At the DFT (LDA) level, Mg2RhSr in #63 (remark: doubtful: it includes the strain energy of another functional's geometry) shows an enthalpy of formation of -0.3 eV per atom.